1. Zr2Ag2Al (#65): DFT-r2SCAN permittivity at 633 nm (ε1) -1.9, permittivity at 633 nm (ε2) 22
2. Na2SnSiO4(CO3) (P21/m): DFT-r2SCAN hole mass (at 13° from the normal to the bc plane) 30 m_e, hole mass (along b) 48 m_e
3. C9H14N2O2S2 (#2): r²SCAN+rVV10 shifted to the HSE06 gap refractive index at 589 nm (at 7° from b) 1.65, refractive index at 589 nm (nearly perpendicular to the ab plane) 1.80, refractive index at 589 nm (at 3° from a) 1.92
4. BiSiTe3 (R-3): r²SCAN+rVV10 bulk modulus 24 GPa
5. La7Zn3N2 (Cmmm): DFT-r2SCAN colour CIELAB (L*) 82, colour CIELAB (a*) -2, colour CIELAB (b*) 5, colour CIELAB (C*) 6
6. K3Ag2PbF9 (#164): DFT-r2SCAN states at the Fermi level per eV per atom of its element (Ag 4d) 1.15, states at the Fermi level per eV per atom of its element (Pb 6s) 0.21, states at the Fermi level per eV per atom of its element (Pb 6p) 0.026, states at the Fermi level per eV per atom of its element (F 2p) 0.17
7. Ag2MgSiS4 (#121): DFT-r2SCAN hole mass (in the ab plane) 0.97 m_e, hole mass (along c) 30 m_e
8. TlPO4 (#63): DFT-r2SCAN electrons per atom (filled shells, O 2p) 5.0, band centre from the valence band top (filled shells, O 2p) -2.89 eV
9. Fr2NbBr4Cl2 (#139): r²SCAN+rVV10 volume 34.1 Å³ per atom
10. C15H12ClN3O4 (Cc): r²SCAN+rVV10 shifted to the HSE06 gap refractive index at long wavelengths 1.91, electronic permittivity 3.63, refractive index at 589 nm 2.02, birefringence at long wavelengths 0.591, birefringence at 589 nm 0.739, Abbe number 8.3
11. V2Rh9Al (#123): DFT-r2SCAN permittivity at 633 nm (ε1) -17, permittivity at 633 nm (ε2) 61
12. KBaSbO4 (#107): DFT-r2SCAN hole mass (in the ab plane) 3.6 m_e, hole mass (along c) 2.9 m_e
13. RbCdClF2 (#99): DFT-r2SCAN volume 22.6 Å³ per atom
14. Ti4Fe3Co (#47): DFT-r2SCAN interband ε2 (0.5 eV) 36, interband ε2 (0.75 eV) 22, interband ε2 (1 eV) 21, interband ε2 (1.25 eV) 21, interband ε2 (1.5 eV) 23, interband ε2 (2 eV) 27
15. LaAuGa3 (Cmcm): DFT-r2SCAN nearest neighbours (Au–Ga) 2.52 Å, nearest neighbours (La–Ga) 3.30 Å
16. Bi2MgSe4 (#166): r²SCAN+rVV10 electron effective mass 0.21 electron masses